α-cristobalite SiO2(101) with 4.9 single silanols per nm², band of the Si-O stretch of OH bonded to Si (mixed with the motion of the slab's own bonds; 2 modes per cell) at the reacting site after the step O-H* + Si(nPr)Cl3 → O-SiCl3* + C3H8, 1.6 nm² cell by DFT-PBEsol (remark: the product may have lower forms) => mean length of the stretching bonds 1.630 Å
Si(001)(2×1)-Cl, band of the symmetric Si-Cl stretch of Cl bonded to Si (mixed with the Ge-Si stretch of Si bonded to three Cl and Ge; one mode per cell) at the reacting site after the step SiCl2(g) + Cl* → SiCl3* (at a surface Ge atom next to Si), 2.4 nm² per periodic cell by rev-vdW-DF2 (remark: the product may have lower forms) => mean length of the stretching bonds 2.053 Å